Calculated properties

DFT (r2SCAN) run on Si in Fd-3m, No. 227, Pd_i at the core of the undissociated screw dislocation, Burgers vector 1/2⟨110⟩, line along ⟨110⟩, core structure: glide set, reconstructed with a double period, one defect per 15.4 Å of line finished: Pd nearest-neighbour distance at the dislocation core (q = 0) = 2.36 angstrom, Löwdin charge on Pd at the dislocation core in charge state 0 = 0.34 e, distance r from the core center, most stable site, charge state 0 = 0.8 angstrom, percentage excess in Voronoi volume, in the pristine core, at its preferred site in charge state 0 = 4.7 %